SevenNet-0+D3(BJ) (machine-learned potential) run on Nb2O5 (space group Pmmn), (010) surface, 6.4 Å film finished: surface formation energy = 0.82 J/m2